Calculated properties

Within r²SCAN molecular dynamics, the recoil ejection of SiF3 from the surface of Si0.5Ge0.5(100)-(2×1), with one H on each dimer atom, then modified (H replaced by F: 6.5 per nm²) (single 3.594 eV recoil event, entire SiF3 fragment knocked perpendicularly away from the surface, initially held by 1 Si–Ge bond with its Si atom 0.98 Å lower than the highest atom, lateral cell area 1.22 nm², 0 K) is found to have an upward displacement of the SiF3 after 20.82 fs of 0.57 Å, an upward displacement of the SiF3 after 40.43 fs of 1.02 Å, an upward displacement of the SiF3 after 69.85 fs of 1.54 Å, an upward displacement of the SiF3 after 112.35 fs of 2.01 Å and an upward displacement of the SiF3 after 184.27 fs of 2.52 Å.